Formula  Space group  Method  DOS within ~0.4 eV of E_F [states/eV per atom]
Zr3Nb5Si8  Pm  r2SCAN meta-GGA  0.461